* CaCoF4 in I41/a, (001) surface, 8.2 Å film: r²SCAN largest local spin magnetic moment μ_spin 2.632 μ_B
* Mg4NiO5 in C2/m, (100) surface, 12.8 Å film: GGA-PBEsol largest local spin magnetic moment μ_spin 1.548 μ_B
* GdBiO3 in Cm: GGA-PBEsol largest local spin magnetic moment μ_spin 6.838 μ_B
* Na4AuCoO5 in No. 63: r2SCAN+rVV10 largest local spin magnetic moment μ_spin 2.807 μ_B
* YMoO3 in No. 62, (100) face, 8.8-Å-thick slab: HSE12s (remark: not the ground state) largest local spin magnetic moment μ_spin 1.940 μ_B
* Cs4RhO4 in No. 12, (010) face, 13.2-Å-thick slab: AM05 largest local spin magnetic moment μ_spin 1.478 μ_B
* Rb2NaRuF6 in No. 225, (110) face, 9.0-Å-thick slab: HSE largest local spin magnetic moment μ_spin 0.737 μ_B
* IrIn2O6 in No. 136, (001) face, 19.7-Å-thick slab: HSE largest local spin magnetic moment μ_spin 1.368 μ_B
* Na5CuO2Te in No. 123, As_Te center, site fraction 1/4: r²SCAN largest local spin magnetic moment μ_spin 0.505 μ_B
* In2HfSe3 in No. 11, Hf_i^{0} center, 48 atoms per supercell: DFT-LDA largest local spin magnetic moment μ_spin 0.001 μ_B
* MgMoF6 in No. 12, sheet, 2 ML: vdW-DF-C09 largest local spin magnetic moment μ_spin 1.584 μ_B
* VRu2Si in No. 123: HSE largest local spin magnetic moment μ_spin 1.206 μ_B
* Cs2SrMnBr6 in No. 164: HISS largest local spin magnetic moment μ_spin 4.710 μ_B
* La2WO6 in No. 14, Cl_O center (site 2 of 3), 8.33% Cl-doped: HSE (remark: doubtful: two programs disagree under PBEsol) largest local spin magnetic moment μ_spin 0.377 μ_B
* Mg3MnO4 in No. 65: PBEsol+SOC largest local spin magnetic moment μ_spin 4.366 μ_B, largest absolute orbital contribution to an atom's magnetic moment 0.001 μ_B
* RbCrCl3 in No. 15: r2SCAN+rVV10 (remark: not the ground state) largest local spin magnetic moment μ_spin 3.582 μ_B
* Ba2NiN2 in No. 139, (001) face, 18.9-Å-thick slab: N12-SX largest local spin magnetic moment μ_spin 1.124 μ_B
* layered perovskite K2NiF4, (001) face, 6.5-Å-thick slab: r2SCAN+rVV10 (remark: not the ground state) largest local spin magnetic moment μ_spin 1.722 μ_B
* RbCeSe2 in No. 166, (11-20) face, 4.3-Å-thick slab: r²SCAN (remark: doubtful: the cell isn't fully relaxed) largest local spin magnetic moment μ_spin 0.988 μ_B
* Ba2HoTaO6 in No. 87: HSE largest local spin magnetic moment μ_spin 3.939 μ_B
* MnN in No. 139, S_N center, site fraction 1/16: sX-LDA largest local spin magnetic moment μ_spin 4.232 μ_B
* RbEuS2O8 in No. 15: mBEEF largest local spin magnetic moment μ_spin 6.092 μ_B
* V4AlSe8 in F-43m, (001) surface, 10.1 Å film: HSE largest local spin magnetic moment μ_spin 1.983 μ_B
* Cs2UBr6 in No. 225: HSE largest local spin magnetic moment μ_spin 2.064 μ_B
* CoHfF6 in Fm-3m, Cu substituting for Co, 1 in 4: r²SCAN largest local spin magnetic moment μ_spin 2.769 μ_B
* KOsF6 in No. 148, (11-20) face, 3.8-Å-thick slab: vdW-DF-C09 largest local spin magnetic moment μ_spin 1.960 μ_B
* SrCoAsO6 in No. 149: PBEsol+SOC largest local spin magnetic moment μ_spin 1.162 μ_B, largest absolute orbital contribution to an atom's magnetic moment 0.056 μ_B
* CuRhF6 in R-3: rSCAN largest local spin magnetic moment μ_spin 0.923 μ_B
* KNaRu2O6 in No. 15: optPBE-vdW (remark: not the ground state) largest local spin magnetic moment μ_spin 0.602 μ_B
* RbTlI2 in R-3m, Cd substituting for Tl, 1 in 7: HSE (remark: doubtful) largest local spin magnetic moment μ_spin 0.555 μ_B
* NaLiH2S2 in C2, I substituting for S, 1 in 8: HSE (remark: doubtful: the result may have an error that comes from the set-up or the analysis) largest local spin magnetic moment μ_spin 0.000 μ_B
* Sr2CrNbO6 in C2/m: LDA+U (remark: not the ground state) largest local spin magnetic moment μ_spin 2.687 μ_B